Simulation summary

| Crystal | Space group | System | Method | Remark | Calculated bandgap energy [eV] |
|---|---|---|---|---|---|
| Pt3Co | Cmmm | - | HSE06 | - | 0.00 |
| Ca2Sr2Sb2S | I4/mmm | - | RS-DDH | - | 1.34 |
| Zr2ScAs | Cmcm | - | r2SCAN+D3(BJ) | - | 0.00 |
| RbLiMoO4 (rubidium lithium molybdate) | P31c | +0.5% biaxial strain parallel to (0001) | r2SCAN | - | 4.92 |
| ZrTi2Si2 | P4/mbm | -1% uniaxial strain along [001] | OFR2 | - | 0.00 |
| PtSnS2Te2 | Imm2 | +1% axial strain in the [010] direction | HSE06 | doubtful | 0.22 |
| Ni2Ru3Mo5 | Cm | - | HSE06 | - | 0.00 |
| Sn2LaCsO6 | P4/mmm | - | HSE06 | - | 2.52 |
| W2SSeTe2 | P3m1 | - | LDA (VWN) | - | 0.42 |
| ZrMnO3 | R3c | +1.5% biaxial strain parallel to (0001) | HSE06 | - | 4.45 |
| Nb2MgO5 | Cmcm | - | HSE06 | - | 1.11 |
| AlVLa2O6 | P4/mmm | - | LDA | - | 0.00 |
| In5Al3N4Sb4 | R3m | - | HSE03 | - | 0.00 |
| NbTi5 | Amm2 | - | mBEEF | - | 0.00 |
| ordered Sb2S0.5Se2.5 | C2/m | -3.6% biaxial strain parallel to (001) | HSE06 | - | 0.00 |
| NbZrRuN2 | R3m | -2% axial strain in the [0001] direction | TM | - | 0.00 |